DFT results

compound & symmetry & system & method & remark & result \\
\hline
TiRuNiAl & F-43m & neutral Ni vacancy, 32-atom cell & r2SCAN+rVV10 & - & density of states N(E) averaged over approximately E$_{F}$ ± 0.4 eV 0.527 states/eV per atom \\
(100) HfSr$_{2}$Te$_{4}$ surface & #55 & 8.2 Å film & LAK & doubtful: it includes the strain energy of another functional's geometry & E$_{surf}$ 0.59 J m⁻² \\
SrCa2Ga2 & I4/mmm & (100) surface, 12.1 Å film & HSEsol & - & E$_{vac}$ − E$_{F}$ 2.87 eV \\
C$_{3}$MnSc$_{3}$ & #63 & - & r²SCAN & - & lattice parameter a 8.035 angstrom; lattice parameter b 9.662 angstrom; unit-cell parameter c 4.708 angstrom; ρ 4.104 g/cc; ⟨d$_{NN}$⟩ 1.987 angstrom; shortest interatomic distance 1.779 angstrom \\
Mg2Ru2P & P4/mbm & (100) surface, 9.0 Å film & HSE06 & doubtful: it includes the strain energy of another functional's geometry & E$_{surf}$ 1.92 J m⁻² \\
ordered Ba$_{0.25}$Sr$_{0.75}$O & #221 & S dopant on an O site (next to 6 Sr), 1 in 16 & RS-DDH & - & calculated widest band gap in the vicinity of the Fermi level 4.812 eV; calculated gap between the highest occupied and lowest unoccupied levels 4.812 eV \\
Rh$_{4}$Sc$_{2}$SnZn & #166 & Li dopant on a Zn site, 1 in 4 & HSE06 & doubtful: it includes the strain energy of another functional's geometry & substitution energy E$_{sub}$ 0.79 eV \\
ordered BaVNiAs$_{1.5}$P$_{0.5}$ & #5 & - & PET-OMat-S (machine-learned potential) & - & K$_{0}$ 60 GPa \\